Calculated properties

* HCOOH* → COOH* + H* on Cp-precovered Rh(111) (1.3 Cp/nm²), periodic surface cell of 1.57 square nanometres: harmonic transition-state theory on optB88-vdW//rev-vdW-DF2 (remark: the same calculation in rev-vdW-DF2 missed its lab check on clean surfaces' barriers) log10(k1/s⁻¹), forward step, T = 200 °C 9.1, log10(k1/s⁻¹), forward step, T = 300 °C 9.7, log10(k1/s⁻¹), forward step, T = 400 °C 10.1, log10 kb (s⁻¹ per site, unit coverages) at 300 °C 4.0
* reaction Ir(hfac)(CO)2* → Ir(CF3C(O)CC(CF3)O)(CO)2* + H* on Ir(111) precovered with 4.3 C2H5 per nm², 1.61 nm² cell, hfac: hexafluoroacetylacetonate: harmonic transition-state theory on optB88-vdW//rev-vdW-DF2 (remark: the same calculation in rev-vdW-DF2 missed its lab check on clean surfaces' barriers; the barrier may be too high, as the path starts above the reactants' lowest state; may be too fast, as any rise to the separated fragments isn't counted) log10(k1/s⁻¹), forward step, T = 200 °C -3.9, log10(k1/s⁻¹), forward step, T = 300 °C -1.0, log10(k1/s⁻¹), forward step, T = 400 °C 1.1